Compound; Symmetry; Theory; Longitudinal speed of sound in a polycrystal [km/s]; Transverse speed of sound in a polycrystal [km/s]; Elastic Debye temperature [K]
NiRhRu2; P2/m; DFT-PBEsol; 6.662; 3.764; 533.2